double perovskite Ba2MgTeO6 by MACE-MPA-0+D3(BJ) (machine-learned potential) => heat of formation -2.55 eV per atom
GeZr2TiO8 in Cmm2, No. 35 by SCAN (remark: doubtful: it includes the strain energy of another functional's geometry) => heat of formation -3.16 eV per atom
Mg2GeO4 in I-42m, No. 121 by HSE06 => heat of formation -2.33 eV per atom
CaSe3 in Cmcm by PBEsol => heat of formation -0.83 eV per atom